First-principles data

[r2SCAN] ZrTiN2 (P4/mmm), (001)-oriented surface, top layer TiN, then ZrN: E_vac − E_F = 3.03 eV
[HSE06] K4B10O15(OH)4 (C2/c), Pm-for-K substitution (Pm_K), frac. coords [0.22, 0.39, 0.35], Wyckoff symbol 8f (remark: 4f levels left out): transition level ε(1-/2-) measured from the VBM = 6.29 eV, transition level ε(1-/2-) measured down from the CBM = 0.72 eV
[r2SCAN] Sr2TmSbO6 (P2_1/c), (001)-oriented surface, top layer 2 O, then TmSb, from the bulk band edges (remark: 4f levels left out): conduction band minimum below the vacuum level = 1.24 eV
[HSE06] orthorhombic ZnGeN2 (Pna21), (110) surface, ending in ZnN over Zn, from the bulk band edges: valence band maximum below the vacuum level = 7.11 eV